At the rev-vdW-DF2 level, adsorbed CH₃CH₂CH₂C on Ni(111) shows a shortest adsorbate-to-substrate C–Ni bond distance of 1.85 angstrom and a longest C-C bond length in the adsorbate of 1.54 angstrom.